With r2SCAN with HSE06 band edges, we obtain for interstitial Pt in WO3 [P21/c] (with the pure elements as reservoirs) (remark: a lower state may be missing; not checked against measurements) a formation energy with Fermi level in mid gap of -0.33 eV and a most stable charge with Fermi level in mid gap of 4 e.
Calculations on a substitutional Ba impurity at the Al site (Ba_Al) in YAl3N4 [Cm] (ordered-alloy cell, site 2a, N coordination number 4, mean distance to these N atoms 1.96 Å, with elemental reference states as the atomic chemical potentials) with rev-vdW-DF2 with HSE06 band edges (remark: not converged with the cell's size; not checked against measurements) yield a formation energy with Fermi level in mid gap of 2.79 eV and a most stable charge with Fermi level in mid gap of -1 e.
With HSE06, we obtain for a substitutional vanadium impurity at the Te site in paratellurite (tellurium dioxide) (using elemental reference phases for the atomic chemical potentials) (remark: a hybrid suits this metal reservoir poorly; not checked against measurements) a formation energy with Fermi level in mid gap of -3.94 eV, a most stable charge with Fermi level in mid gap of 0.00 e, a formation energy with Fermi level at valence band top (charge +1) of -5.82 eV, a formation energy with Fermi level at valence band top (charge 0) of -3.94 eV, a formation energy with Fermi level at valence band top (charge -1) of -1.64 eV and a formation energy with Fermi level at valence band top (charge -3) of 4.58 eV.
Calculations on an interstitial Pd atom (Pd_i) in zinc-blende ZnS (using elemental reference phases for the atomic chemical potentials) with r2SCAN with HSE06 band edges (remark: a lower state may be missing; not checked against measurements) yield a formation energy with Fermi level in mid gap of 1.93 eV and a most stable charge with Fermi level in mid gap of 0.00 e.
With HSE06, we obtain for a substitutional N impurity at the O site (N_O) in ordered Mg0.5Zn0.5O [Pmc21] (ordered alloy, Wyckoff position 2a, neighbors: 2 Mg + 2 Zn, mean distance 1.98 Å, elemental reservoirs) (remark: not checked against measurements) a formation energy with Fermi level in mid gap of 5.46 eV, a most stable charge with Fermi level in mid gap of 0.00 e, a formation energy with Fermi level at valence band top (charge +3) of 2.60 eV, a formation energy with Fermi level at valence band top (charge 0) of 5.46 eV and a formation energy with Fermi level at valence band top (charge -1) of 7.82 eV.
Calculations on interstitial Ag in 3R-MoS2 [R3m] (with the pure elements as reservoirs) with rev-vdW-DF2 with HSE06 band edges (remark: a lower state may be missing; not checked against measurements) yield a formation energy with Fermi level in mid gap of 1.92 eV and a most stable charge with Fermi level in mid gap of 1 e.
With HSE06, we obtain for interstitial Pd in YAG (Y3Al5O12) [Ia-3d] (with the pure elements as reservoirs) (remark: a lower state may be missing; a hybrid suits this metal reservoir poorly; not checked against measurements) a formation energy with Fermi level in mid gap of 5.63 eV, a most stable charge with Fermi level in mid gap of 1 e, a formation energy with Fermi level at valence band top (charge +4) of -1.34 eV, a formation energy with Fermi level at valence band top (charge +3) of -0.85 eV, a formation energy with Fermi level at valence band top (charge +2) of -0.11 eV and a formation energy with Fermi level at valence band top (charge +1) of 2.49 eV.
With r2SCAN with HSE06 band edges, we obtain for a substitutional Mo impurity at the Al site (Mo_Al) in ordered AlSb0.125As0.875 [F-43m] (ordered alloy, 16e Wyckoff site, As3Sb1 coordination, average bond length 2.49 Å, chemical potentials of the pure elements) (remark: not checked against measurements) a formation energy with Fermi level in mid gap of 2.83 eV and a most stable charge with Fermi level in mid gap of 1 e.
With HSE06, we obtain for a substitutional Nb impurity at the Ti site (Nb_Ti) in rhombohedral BTO (using elemental reference phases for the atomic chemical potentials) (remark: a hybrid suits this metal reservoir poorly; not checked against measurements) a formation energy with Fermi level in mid gap of 0.05 eV, a most stable charge with Fermi level in mid gap of 1 e, a formation energy with Fermi level at valence band top (charge +1) of -2.03 eV and a formation energy with Fermi level at valence band top (charge 0) of 1.42 eV.
With rev-vdW-DF2 with HSE06 band edges, we obtain for an interstitial Ta atom (Ta_i) in ordered Mg0.125Zn0.875Se [F-43m] (ordered alloy, chemical potentials referenced to the elemental phases) (remark: a lower state may be missing; not checked against measurements) a formation energy with Fermi level in mid gap of 3.74 eV and a most stable charge with Fermi level in mid gap of 2 e.
Calculations on Sc on In's site in InAl3P4 [P-43m] (an ordered alloy, with the pure elements as reservoirs) with rev-vdW-DF2 with HSE06 band edges (remark: not checked against measurements) yield a formation energy with Fermi level in mid gap of -1.11 eV and a most stable charge with Fermi level in mid gap of 0.00 e.
With rev-vdW-DF2 with HSE06 band edges, we obtain for a substitutional vanadium impurity at the Mo site in hexagonal molybdenum ditelluride (using elemental reference phases for the atomic chemical potentials) (remark: not checked against measurements) a formation energy with Fermi level in mid gap of -0.20 eV and a most stable charge with Fermi level in mid gap of -1 e.
Calculations on a substitutional Pb impurity at the B site (Pb_B) in zinc-blende boron arsenide (using elemental reference phases for the atomic chemical potentials) with r2SCAN with HSE06 band edges (remark: not converged with the cell's size; not checked against measurements) yield a formation energy with Fermi level in mid gap of 5.00 eV and a most stable charge with Fermi level in mid gap of 1 e.
With rev-vdW-DF2 with HSE06 band edges, we obtain for interstitial Ar in ceria (CeO2) [Fm-3m] (with the pure elements as reservoirs) (remark: a lower state may be missing; not checked against measurements) a formation energy with Fermi level in mid gap of 5.03 eV and a most stable charge with Fermi level in mid gap of 0.00 e.
With r2SCAN+rVV10 with HSE06 band edges, we obtain for a substitutional Ag impurity at the Mo site (Ag_Mo) in 2H-molybdenum diselenide (using elemental reference phases for the atomic chemical potentials) (remark: not checked against measurements) a formation energy with Fermi level in mid gap of 5.58 eV and a most stable charge with Fermi level in mid gap of -1 e.
Calculations on a substitutional K impurity at the Hf site (K_Hf) in hafnium orthosilicate (HfSiO4) [I41/amd] (using elemental reference phases for the atomic chemical potentials) with HSE06 (remark: a hybrid suits this metal reservoir poorly; not checked against measurements) yield a formation energy with Fermi level in mid gap of 9.36 eV, a most stable charge with Fermi level in mid gap of -3 e, a formation energy with Fermi level at valence band top (charge -1) of 17.32 eV, a formation energy with Fermi level at valence band top (charge -2) of 18.64 eV and a formation energy with Fermi level at valence band top (charge -3) of 20.22 eV.